Calculated properties

infinite-layer CuO2Sr, Er(Sr), 1/8 substitution; GGA-PBEsol; density of states within about 0.4 eV of the Fermi level 0.267 states/eV per atom; spin polarisation near the Fermi level -38.16 %; net spin moment of the cell 3.06 μB; largest spin moment on one atom 2.801 μB
N2TeZr2 (#164), Ta(Zr), 1/12 substitution; r2SCAN+SOC; density of states within about 0.4 eV of the Fermi level 0.130 states/eV per atom
Y4PtGa3 (Cm), neutral Ga interstitial, 32-atom cell; r²SCAN; density of states within about 0.4 eV of the Fermi level 0.620 states/eV per atom
GePdTi (#189); r²SCAN; density of states within about 0.4 eV of the Fermi level 0.576 states/eV per atom
Sn3Te (#123), S(Te), 1/8 substitution; HSE; density of states within about 0.4 eV of the Fermi level 0.357 states/eV per atom
Al3Ga5N6P2 (#8), Mg(Al) (site 3 of 3), 1/6 substitution; HSE12s; density of states within about 0.4 eV of the Fermi level 0.048 states/eV per atom
CuPt3RuTa (#160); HSE; density of states within about 0.4 eV of the Fermi level 0.602 states/eV per atom
CuPt2Sc4Zn (#12); HSE; density of states within about 0.4 eV of the Fermi level 0.468 states/eV per atom
CuFePdPt (#119), Al(Pt), 1/8 substitution; vdW-DF2; density of states within about 0.4 eV of the Fermi level 0.663 states/eV per atom; spin polarisation near the Fermi level -52.48 %; net spin moment of the cell 28.32 μB; largest spin moment on one atom 2.995 μB
NiRh3Zn4 (#123); HSE; density of states within about 0.4 eV of the Fermi level 0.322 states/eV per atom
MgNiY2 (#123), Al(Ni), 25% Al doping; GGA-PBEsol; density of states within about 0.4 eV of the Fermi level 0.829 states/eV per atom
CSi3 (#164), As(Si) (next to 1 C), 16.7% As doping; r²SCAN; density of states within about 0.4 eV of the Fermi level 0.205 states/eV per atom